First-principles data

## underdense amorphous InGaZnO<sub>4</sub> of density 5.24 g/cm³, Ga atom (bonded to 4 O; 3.70 Å from the defect) at an O vacancy holding one H (charge +1; as H on metal; the missing O was bonded to 2 Ga and 1 Zn; nearest metals Ga at 1.7 Å, Zn at 1.8 Å, Ga at 2.8 Å, Zn at 3.4 Å and Ga at 3.7 Å)
DFT (r2SCAN) results
remark: such values missed their lab check; a learned potential made the glass; the structure isn't a minimum in HSE06; includes a lasting rearrangement of the glass
quadrupole coupling C_Q of ⁷¹Ga: -16.7 MHz
field-gradient asymmetry η: 0.46